Simulation summary

Task: estimate the MACE-MPA-0 (machine-learned potential) result for Co₂AuAl₄ in Imm2 (remark: doubtful: it relaxed to a cell whose proportions differ from the given one's by over 8%).
Answer: shear modulus (VRH average) 29.03 GPa, E_VRH 80.67 GPa, Poisson's ratio (Hill) 0.389, longitudinal sound speed in the polycrystalline material 4.697 km/s, vt (polycrystal) 1.999 km/s and Debye characteristic temperature from elastic data 280.4 K

Task: estimate the PET-OMAD-S (machine-learned potential) result for Sr₂W₂N₅ in C2/m.
Answer: shear modulus (VRH average) 52.88 GPa, E_VRH 137.5 GPa, Poisson's ratio (Hill) 0.300, longitudinal sound speed in the polycrystalline material 5.035 km/s, vt (polycrystal) 2.692 km/s and Debye characteristic temperature from elastic data 359.1 K

Measurements on As (R-3m) find a Young's modulus of 39.8 GPa.
Q: What does PET-OMAD-S (machine-learned potential) give for As in Pm-3m?
A: The shear modulus (VRH average) is 44.51 GPa, the E_VRH is 113.1 GPa, the elastic modulus C11 is 176.9 GPa, the elastic modulus C12 is 34.74 GPa, the elastic modulus C44 is 32.22 GPa and the Poisson's ratio (Hill) is 0.271.

Task: estimate the PET-OMAD-S (machine-learned potential) result for Y3Sb2Se in Immm.
Answer: shear modulus (VRH average) 33.33 GPa, E_VRH 86.11 GPa, Poisson's ratio (Hill) 0.292, longitudinal sound speed in the polycrystalline material 4.312 km/s, vt (polycrystal) 2.338 km/s and Debye characteristic temperature from elastic data 259.7 K

Task: estimate the SevenNet-0 (machine-learned potential) result for SrGeCl₆ in Fm-3m.
Answer: shear modulus (VRH average) 9.64 GPa, E_VRH 24.86 GPa, elastic modulus C11 59.48 GPa, elastic modulus C12 -0.22 GPa, elastic modulus C44 3.42 GPa and Poisson's ratio (Hill) 0.289

Q: What does MACE-MPA-0 (machine-learned potential) give for Mo₅Re in C2/m?
A: The shear modulus (VRH average) is 111.2 GPa, the E_VRH is 297.9 GPa, the Poisson's ratio (Hill) is 0.340, the longitudinal sound speed in the polycrystalline material is 6.215 km/s, the vt (polycrystal) is 3.059 km/s and the Debye characteristic temperature from elastic data is 410.0 K.

Task: estimate the PET-MAD-S 1.6 (machine-learned potential) result for ordered Ga₀.₂Al₀.₈N in I4/m.
Answer: shear modulus (VRH average) 191.1 GPa, E_VRH 457.9 GPa, elastic modulus C11 458.9 GPa, elastic modulus C12 120.4 GPa, elastic modulus C13 178.5 GPa and elastic modulus C33 400.9 GPa

Task: estimate the vdW-DF2 result for In₂Al₄As₃Sb₃ in P3m1.
Answer: shear modulus (VRH average) 24.71 GPa, E_VRH 61.65 GPa, elastic modulus C11 76.10 GPa, elastic modulus C12 24.90 GPa, elastic modulus C13 19.51 GPa and elastic modulus C33 86.03 GPa

Task: estimate the MACE-MPA-0 (machine-learned potential) result for Mg4Hg2SeTe5 in Cm.
Answer: shear modulus (VRH average) 13.44 GPa, E_VRH 35.68 GPa, Poisson's ratio (Hill) 0.328, longitudinal sound speed in the polycrystalline material 3.264 km/s, vt (polycrystal) 1.653 km/s and Debye characteristic temperature from elastic data 169.9 K

Q: What does PBEsol give for LiPt₃ in Pm-3m (fixed ErPt₃ cell)?
A: The shear modulus (VRH average) is 48.25 GPa, the E_VRH is 119.1 GPa, the elastic modulus C11 is 127.3 GPa, the elastic modulus C12 is 48.49 GPa, the elastic modulus C44 is 55.24 GPa and the Poisson's ratio (Hill) is 0.234.

Task: estimate the SevenNet-l3i5 (machine-learned potential) result for Fe₃Pd₈ in C2/m.
Answer: shear modulus (VRH average) 41.62 GPa, E_VRH 114.4 GPa, Poisson's ratio (Hill) 0.374, longitudinal sound speed in the polycrystalline material 4.438 km/s, vt (polycrystal) 1.989 km/s and Debye characteristic temperature from elastic data 273.2 K

Task: estimate the PET-OMat-S (machine-learned potential) result for ScInAl₂N₄ in P3m1.
Answer: shear modulus (VRH average) 74.52 GPa, E_VRH 192.1 GPa, elastic modulus C11 255.3 GPa, elastic modulus C12 98.65 GPa, elastic modulus C13 97.23 GPa and elastic modulus C33 269.7 GPa